{"formula": "TlSrAlF6", "sg": "Imma, #74", "xc": "r²SCAN with spin–orbit coupling", "valence-band spin splitting [meV]": 0.00, "k-linear spin-splitting coefficient of the valence band [eV Å]": 0.00, "conduction-band spin splitting [meV]": 0.00, "conduction-band spin-splitting constant α [eV Å]": 0.00}